Computed values

Sn3PbSeS3 (space group P4/mmm) by PET-MAD-S 1.6 (machine-learned potential) -> formation energy per atom -0.48 eV/atom
AuMgNa4 (space group I422), cadmium substitutional on magnesium (Cd_Mg), 1 of 4 replaced by DFT (PBEsol) -> density of electronic states g(E) within roughly 0.4 eV on either side of the Fermi level 0.381 states/eV per atom